First-principles data

Pt2CuSn4 intermetallic (space group #166)
functional: r²SCAN
density: 10.55 g/cm³
energy above competing phases: 12 meV/atom
cohesive energy: 4.41 eV/atom
states at Fermi level: 0.34 per eV per atom

Si3TeZr2 (space group #63)
functional: r²SCAN
density: 5.45 g/cm³
energy above competing phases: -3 meV/atom
cohesive energy: 5.39 eV/atom
states at Fermi level: 0.21 per eV per atom

strontium aluminum nitride Sr3AlN3 (space group #14), (100) slab
functional: the study of adsorption in HSE06+D4 (starting from r2SCAN+rVV10's structures)
adsorption energy of O by HSE06+D4: 0.24 eV
adsorption energy of S by HSE06+D4: -2.55 eV
adsorption energy of O less that of S by HSE06+D4: 2.78 eV

lead cadmium sulfide Pb2CdS3 (space group #62)
functional: r2SCAN+rVV10
shear modulus: 15 GPa
Young's modulus: 39 GPa

scandium zirconium sulfide Sc4Zr9S24 (space group #8)
functional: r2SCAN+rVV10
volume: 22.4 Å³ per atom

rubidium copper zinc telluride RbCuZnTe2 (space group #119)
functional: HSE
calculated least direct gap: 1.93 eV
calculated band gap with spin-orbit coupling: 1.69 eV

Cu6F42HfMnSb6 (space group #2)
functional: r²SCAN
volume: 14.3 Å³ per atom

CuAl intermetallic (space group #198), (110) slab
functional: r²SCAN
work function: 4.38 eV

KNb8O14 (space group Pbam)
functional: r²SCAN
volume: 12.3 Å³ per atom

NbIr3Au2 intermetallic (space group #164)
functional: r²SCAN
energy of formation: -0.33 eV per atom

nickel iridium aluminum silicide Ni6IrAl6Si2 (space group #160)
functional: r²SCAN
density: 6.83 g/cm³
energy above competing phases: 34 meV/atom
cohesive energy: 5.03 eV/atom
states at Fermi level: 0.39 per eV per atom

CaNi2Al3 intermetallic (space group #191)
functional: r²SCAN
shear modulus: 63 GPa
Young's modulus: 156 GPa

cobalt manganese molybdenum nitride CoMn3MoN5 (space group #186), neutral N-site vacancy (VN), at the N-rich extreme
functional: r²SCAN
defect formation energy: 0.23 eV

H4Si2C2OF2(031) slab (space group #44)
functional: r2SCAN+rVV10
surface energy: 0.23 J/m²

SrYRh2 intermetallic (space group #59)
functional: GGA-PBEsol
net moment: 0.00 μB per atom

ZrSn2O4 (space group P21/c)
functional: r2SCAN+rVV10
bulk modulus: 45 GPa

Ba2Cu2LaO9Ta (space group #123)
functional: r²SCAN
largest atomic moment: 0.62 μB
magnetisation: 0.00 T
size of the spin polarisation at Fermi level: 0.00 %
lead of parallel spins over the best other order: -40 meV per magnetic atom

CaBiN (space group Pccm)
functional: r2SCAN+rVV10
energy of formation: -0.70 eV per atom

Hf3NbC4 (space group Cmmm), (201) surface
functional: r²SCAN
surface energy: 1.71 J/m²

Cu4P8Si (space group #88)
functional: HSE
volume: 16.4 Å³ per atom

AlB6Co12Mg2Ni8 (space group #216)
functional: r²SCAN
energy of formation: -0.22 eV per atom

B2 BeNi
functional: r²SCAN
remark: the magnetic order is undecided
largest atomic moment: 0.08 μB
magnetisation: 0.05 T
size of the spin polarisation at Fermi level: 31 %

GaCr2O5 (space group Cmcm)
functional: r2SCAN+rVV10
largest atomic moment: 2.04 μB
magnetisation: 0.68 T
size of the spin polarisation at Fermi level: 100 %
lead of parallel spins over the best other order: 6 meV per magnetic atom

AsBe31Te31Tl (space group #1)
functional: r²SCAN
density: 5.11 g/cm³
energy above competing phases: 24 meV/atom
cohesive energy: 3.45 eV/atom

ordered Cd0.75Zn0.25Te (space group #156)
functional: HSE06 with spin-orbit coupling
calculated band gap: 1.30 eV

ordered In0.5Ga1.5GeS (space group #7)
functional: r²SCAN
density: 4.72 g/cm³
energy above competing phases: 35 meV/atom

tantalum oxide Ta13O33 (space group #10)
functional: r²SCAN
bulk modulus: 203 GPa

Li4Ba2Cu11 intermetallic (space group #164)
functional: r2SCAN+rVV10
energy of formation: 0.02 eV per atom

K2Na4Ba3O6 (space group P-3m1), (0001) surface
functional: band alignment in G0W0 (on r2SCAN's bands)
ionisation energy by G0W0 at the most stable face: 2.63 eV
electron affinity by G0W0: -1.80 eV

ordered GaSb0.2As0.8 (space group #82)
functional: r2SCAN+rVV10
volume: 23.6 Å³ per atom

BiTcO5 (space group P-1)
functional: HSE
calculated least direct gap: 2.69 eV

niobium molybdenum nitride NbMoN3 (space group #63)
functional: GGA-PBEsol
volume: 10.6 Å³ per atom